According to LC-ωPBE-D3(BJ)/SMD//B3LYP-D4, the aqueous cleavage of the Si-O bond of Si-OH at a bridgehead of the cage Si(OSiH2O)3SiH (a cluster model of SiO2) by water (in neat water with 3 additional explicit waters, associative route) (remark: this method missed its lab check) has a Gibbs energy barrier at 25 °C (largest rise from the reactants or any minimum reached first) of 83.7 kJ/mol and a log10 of the Eyring rate per bond in s⁻¹ (25 °C, in pure water) of -1.9.
According to r²SCAN-D4/SMD//B3LYP-D4, the aqueous cleavage of the Sc-N bond of Sc(OH)F(H2O)-NHSc(OH)2(H2O) (a cluster model of ScN) by H3PO4 (3 further explicit waters, etchant at 1 mol/L, an alternative to the lowest path found, a path on which the metal first binds the new group) (remark: this method missed its lab check; the metal has fewer neighbors than in many solids, so may react far more easily than its film; the metal may hold too few waters; ωB97M-V's barriers on metals are below measured ones; forms with a further bridge, which can be much lower, were left out) has a Gibbs energy barrier at 25 °C (largest rise from the reactants or any minimum reached first) of 43.7 kJ/mol.
According to ωB97M-V/SMD//B3LYP-D4, the aqueous cleavage of the Si-O bond of Si(CH3)2-O in the ring Si(CH3)2O(SiH2O)3 (a cluster model of a low-k organosilicate) by water (3 further explicit waters, in pure water, an alternative to the lowest path found, associative path) (remark: this method missed its lab check) has a Gibbs energy barrier at 25 °C (largest rise from the reactants or any minimum reached first) of 138.6 kJ/mol.
According to DLPNO-CCSD(T)/CBS//B3LYP-D4 plus ωB97M-V/SMD solvation, Si–N bond cleavage by F⁻ in the silicon nitride cluster model Si(NH2)2(OH)-NHSiH3 in aqueous solution (no further explicit solvent waters, etchant at 1 M, associative pathway) (remark: this method missed its lab check; with so few waters the barrier may be far off; ωB97M-V's Si-N barriers are far below those from measured etch rates) has a Gibbs energy barrier at 25 °C (largest rise from the reactants or any minimum reached first) of 71.7 kJ/mol and a log10 of the Eyring rate per bond in s⁻¹ (25 °C, 1 mol/L of etchant) of 0.2.
According to ωB97M-V/SMD//B3LYP-D4, neutral Si–N bond hydrolysis in Si(NH2)3–N(CH3)SiH3 (SiCN cluster model) in water (in neat water with 3 additional explicit waters, associative route) (remark: this method missed its lab check; ωB97M-V's Si-N barriers are far below those from measured etch rates) has a Gibbs energy barrier at 25 °C (largest rise from the reactants or any minimum reached first) of 83.4 kJ/mol and a log10 of the Eyring rate per bond in s⁻¹ (25 °C, in pure water) of -1.8.
At the PBE0-D3(BJ)/SMD//B3LYP-D4 level, aqueous-phase Ge–O bond scission by F⁻ in the Ge(OH)F2-OSiH3 model cluster for the oxide of SiGe (1 M etchant plus 3 more explicit water molecules, associative channel, second alternative to the lowest channel identified) (remark: this method missed its lab check) shows a Gibbs energy barrier at 25 °C (largest rise from the reactants or any minimum reached first) of 35.6 kJ/mol.
According to ωB97M-V/C-PCM//B3LYP-D4, H3PO4 attack on the Si-O bond of Si(OH)2-O in the Si(OH)2O(SiH2O)4 ring, a cluster model of SiO2, in water with H3O⁺ present (associative mechanism, 3 additional explicit waters, preformed etchant complex at 1 mol/L) (remark: this method missed its lab check) has a Gibbs energy barrier at 25 °C (largest rise from the reactants or any minimum reached first) of 74.1 kJ/mol and a log10 of the Eyring rate per bond in s⁻¹ (25 °C, 1 mol/L of preassociated etchant) of -0.2.
At the DLPNO-CCSD(T)/CBS//B3LYP-D4 plus ωB97M-V/SMD solvation level, the aqueous cleavage of the Si-C bond of SiF3-CH2NH2 (a cluster model of a low-k film, as made or after a plasma) by water (3 further explicit waters, in pure water, associative path) (remark: this method missed its lab check) shows a Gibbs energy barrier at 25 °C (largest rise from the reactants or any minimum reached first) of 143.3 kJ/mol and a log10 of the Eyring rate per bond in s⁻¹ (25 °C, in pure water) of -12.3.